crystal, symmetry, method, result
CaRu2SiP, I4mm, r²SCAN, "electrons per atom (filled shells, Ru 4d) 7.6; band centre from the Fermi level (filled shells, Ru 4d) -2.67 eV; electrons per atom (filled shells, Si 3p) 2.8; band centre from the Fermi level (filled shells, Si 3p) -3.69 eV; electrons per atom (filled shells, P 3p) 3.6; band centre from the Fermi level (filled shells, P 3p) -4.73 eV"
MnCu3Au2, Fddd, r²SCAN, "electrons per atom (filled shells, Mn 3d) 5.5; band centre from the Fermi level (filled shells, Mn 3d) -3.38 eV; electrons per atom (filled shells, Cu 3d) 9.8; band centre from the Fermi level (filled shells, Cu 3d) -2.76 eV; electrons per atom (filled shells, Au 5d) 9.7; band centre from the Fermi level (filled shells, Au 5d) -5.23 eV"
KCuRhBr6, C2, r2SCAN+U+rVV10, energy above hull 59 meV/atom; density 4.30 g/cm³
Sc4Rh2In5, P2/m, r²SCAN, interband ε2 (0.5 eV) 124; interband ε2 (0.75 eV) 52; interband ε2 (1 eV) 31; interband ε2 (1.25 eV) 24; interband ε2 (1.5 eV) 23; interband ε2 (2 eV) 15
BiSn3Se6, P21/m, HSE06, computed band gap 0.0 eV
CaNi2Al4, Pnma, r²SCAN, "electrons per atom (filled shells, Ni 3d) 9.0; band centre from the Fermi level (filled shells, Ni 3d) -2.04 eV; electrons per atom (filled shells, Al 3p) 2.3; band centre from the Fermi level (filled shells, Al 3p) -3.14 eV"
Tl2MnPuCl8, P2/m, r2SCAN+U+rVV10, distance to the next valence band of its spin 0.26 eV
Pt2Mo-type VNi2, Immm, r²SCAN, elastic constant (C11) 368 GPa; elastic constant (C12) 218 GPa; elastic constant (C13) 98.5 GPa; elastic constant (C22) 310 GPa; elastic constant (C23) 199 GPa; elastic constant (C33) 414 GPa
Hf2Co, Fd-3m, r²SCAN, mean Bader charge (Hf) 0.97 e; mean Bader charge (Co) -1.95 e
Hf3TiCu2, P4mm, r²SCAN, bulk modulus 127 GPa
La8ZnSi2, C2/m, r²SCAN, volume 30 Å³/atom
MnTi4Te8, C2/m, r2SCAN+rVV10, resistivity times mean free path along worst axis 105 ×10⁻¹⁶ Ω m²; spin polarisation of current -24 %
Tl2UBr5Cl, I4mm, r2SCAN+rVV10, volume 33 Å³/atom
Sc3Ni2Sn4, C2/m, r²SCAN, states at the Fermi level per eV per atom of its element (Sc 3d) 0.69; states at the Fermi level per eV per atom of its element (Ni 3d) 0.63; states at the Fermi level per eV per atom of its element (Sn 5s) 0.016; states at the Fermi level per eV per atom of its element (Sn 5p) 0.24
C4H7NO4, C2/c, r²SCAN, r2SCAN gap without the coupling 5.13 eV
HgSnBi2, R-3m, r2SCAN+rVV10, energy of formation 0.1 eV/atom